{"compound": "dissociation of adsorbed CH3CH2C into adsorbed CH3CHC and H on Rh(111)", "method": "RPBE//rev-vdW-DF2", "activation barrier from the adsorbed reactant [eV]": 0.95}
{"compound": "the reaction cyclo[C(CH2CH3)(SiCl3)CHCHCHCH]* → (EtCp)* + SiCl3* on Si-terminated IrSi(011) (axes b < a < c)", "method": "RPBE//rev-vdW-DF2", "remark": "only an estimate, as no saddle converged", "activation barrier from the adsorbed reactant [eV]": 1.48, "energy of the transition state relative to the gas-phase reactant [eV]": 1.38}
{"compound": "surface reaction Ni(CO)4(ads) → Ni(CO)3(ads) + CO(ads) on Ni/Si-terminated NiSi(111) with preadsorbed Si at a coverage of 2.6 nm⁻²", "system": "surface cell area 1.16 nm²", "method": "r2SCAN+rVV10//rev-vdW-DF2", "remark": "the same calculation in rev-vdW-DF2 missed its lab check on clean surfaces' barriers; only an estimate, as no saddle converged", "activation barrier from the adsorbed reactant [eV]": 0.65, "energy of the transition state relative to the gas-phase reactant [eV]": 0.20}
{"compound": "Ti(NH2)Br* → Ti(NH2)* + Br* on N/Ti-terminated TiN(100)", "method": "optB88-vdW//rev-vdW-DF2", "remark": "the same calculation in rev-vdW-DF2 missed its lab check; the top lies below the separated reactants or products", "activation barrier from the adsorbed reactant [eV]": 1.41}
{"compound": "Ru–F bond scission in RuF* to give Ru* and F* on N-modified Ru(0001) (5.9 N adatoms per nm²)", "system": "surface cell area 1.02 nm²", "method": "r2SCAN+rVV10//rev-vdW-DF2", "remark": "the same calculation in rev-vdW-DF2 missed its lab check on clean surfaces' barriers; the layer rearranges into a higher form than its reference, and a lower one may exist", "activation barrier from the adsorbed reactant [eV]": 1.04, "reverse activation barrier from the separately adsorbed products [eV]": 0.30, "energy of the transition state less that on the clean surface, both relative to the gas [eV]": 0.63}
{"compound": "elementary step CHCHCCHCH* → CHCHC* + C2H2* on Si-terminated PtSi(011) (b < a < c setting)", "method": "optB88-vdW//rev-vdW-DF2", "remark": "the same calculation in rev-vdW-DF2 missed its lab check", "activation barrier from the adsorbed reactant [eV]": 2.71}
{"compound": "dissociation of adsorbed BH3 into adsorbed BH2 and H on Ni(111)", "method": "r2SCAN+rVV10//rev-vdW-DF2", "remark": "the same calculation in rev-vdW-DF2 missed its lab check", "activation barrier from the adsorbed reactant [eV]": 0.36, "energy of the transition state relative to the gas-phase reactant [eV]": -2.20}
{"compound": "elementary step SiH2CH3* + * → CH3* + SiH2* on tetragonal MoSi2(112) with Si termination", "method": "rev-vdW-DF2", "remark": "this method missed its lab check; only an estimate, as no saddle converged", "activation barrier from the adsorbed reactant [eV]": 0.89}
{"compound": "surface decomposition of SiH4* to SiH3* + H* on the Si termination of Mo3Si(110)", "method": "RPBE//rev-vdW-DF2", "remark": "the top lies below the separated reactants or products", "activation barrier from the adsorbed reactant [eV]": 0.20, "energy of the transition state relative to the gas-phase reactant [eV]": -0.63}
{"compound": "the reaction OH* → H* + O* on Si-terminated tetragonal WSi2(112)", "method": "optB88-vdW//rev-vdW-DF2", "remark": "the same calculation in rev-vdW-DF2 missed its lab check; the surface itself rearranges", "activation barrier from the adsorbed reactant [eV]": 1.44}
{"compound": "dissociation of adsorbed BF3 into adsorbed BF2 and F on Ir(211)", "method": "rev-vdW-DF2", "remark": "this method missed its lab check", "activation barrier from the adsorbed reactant [eV]": 0.35, "energy of the transition state relative to the gas-phase reactant [eV]": 0.12}
{"compound": "the reaction SiClN(C(CH3)(NCH3))(CH3)* → SiN(C(CH3)(NCH3))(CH3)* + Cl* on Si-terminated MnP-type RhSi(011) (axes b < a < c)", "method": "r2SCAN+rVV10//rev-vdW-DF2", "remark": "the same calculation in rev-vdW-DF2 missed its lab check; the saddle has no imaginary mode on a rigid slab", "activation barrier from the adsorbed reactant [eV]": 0.33}
{"compound": "dissociation of adsorbed CH3C(CH3)N into adsorbed CH3C(CH2)N and H on W(110)", "method": "r2SCAN+rVV10//rev-vdW-DF2", "remark": "the same calculation in rev-vdW-DF2 missed its lab check", "activation barrier from the adsorbed reactant [eV]": 0.59}
{"compound": "surface reaction NH(ads) → H(ads) + N(ads) on Mo(321)", "method": "rev-vdW-DF2", "remark": "this method missed its lab check", "activation barrier from the adsorbed reactant [eV]": 0.97}
{"compound": "reaction Hdmap* → dmap* + H* on Al/Ni-terminated NiAl(110)", "system": "Hdmap: 1-dimethylamino-2-propanol, dmap: 1-dimethylamino-2-propoxide", "method": "RPBE//rev-vdW-DF2", "activation barrier from the adsorbed reactant [eV]": 0.81, "energy of the transition state relative to the gas-phase reactant [eV]": 0.69}
{"compound": "CoSi2(111), Si-terminated: cyclo[C(CHCH3)CHCHCHCH]* → CH3CHC(CH)CHCHCH*", "method": "optB88-vdW//rev-vdW-DF2", "remark": "the same calculation in rev-vdW-DF2 missed its lab check", "activation barrier from the adsorbed reactant [eV]": 1.00, "energy of the transition state relative to the gas-phase reactant [eV]": -0.61}
{"compound": "the reaction MoO(NH3)Cl3* → MoO(NH2)Cl3* + H* on Mo/N-terminated β-Mo2N(001)", "method": "rev-vdW-DF2", "remark": "this method missed its lab check", "activation barrier from the adsorbed reactant [eV]": 1.37}
{"compound": "the reaction SiH3OCH(CH3)2* → CH3CH(CH3)O* + SiH3* on Si-terminated C54-TiSi2(111)", "method": "RPBE//rev-vdW-DF2", "remark": "a lower path, on which other bonds change too, may exist; the barrier may be too low, as DFT didn't follow the whole path; DFT didn't follow the whole path; the reactant is unbound in this method, so this means little", "activation barrier from the adsorbed reactant [eV]": 1.08}
{"compound": "reaction AlH2(acac)* → AlH2* + acac* on Al-terminated RuAl(100)", "system": "acac: acetylacetonate", "method": "r2SCAN+rVV10//rev-vdW-DF2", "remark": "the same calculation in rev-vdW-DF2 missed its lab check; an earlier saddle may be higher", "activation barrier from the adsorbed reactant [eV]": 1.77, "energy of the transition state relative to the gas-phase reactant [eV]": -1.29}
{"compound": "surface decomposition of SiHI* to SiI* + H* on the Si termination of NiSi2(111)", "method": "RPBE//rev-vdW-DF2", "activation barrier from the adsorbed reactant [eV]": 0.23}
{"compound": "the reaction Ti(CH3CH(CH3)O)(CH3C(CH3)O)* → Ti(CH3CH(CH3)O)* + CH3C(CH3)O* on Al-terminated Al3Ti(110)", "method": "r2SCAN+rVV10//rev-vdW-DF2", "remark": "the same calculation in rev-vdW-DF2 missed its lab check; may include the slab's own magnetism; the program warned about an electronic state; the saddle has no imaginary mode on a rigid slab", "activation barrier from the adsorbed reactant [eV]": 1.37}
{"compound": "elementary step CH3C(O)CC(CH3)O* → CH3CCC(CH3)O* + O* on the Ru/Si-terminated (110) surface of RuSi in the CsCl structure type", "method": "optB88-vdW//rev-vdW-DF2", "remark": "the same calculation in rev-vdW-DF2 missed its lab check", "activation barrier from the adsorbed reactant [eV]": 1.18}
{"compound": "the reaction Co(CO)2* → Co(CO)* + CO* on Al/Co-terminated CoAl(110)", "method": "optB88-vdW//rev-vdW-DF2", "remark": "the same calculation in rev-vdW-DF2 missed its lab check", "activation barrier from the adsorbed reactant [eV]": 0.56}
{"compound": "the reaction Ti(CH3CH(CH3)O)3* → Ti(CH3CH(CH3)O)2* + CH3CH(CH3)O* on Al-terminated γ-TiAl(110)", "method": "optB88-vdW//rev-vdW-DF2", "remark": "the same calculation in rev-vdW-DF2 missed its lab check; the program warned about an electronic state", "activation barrier from the adsorbed reactant [eV]": 0.90}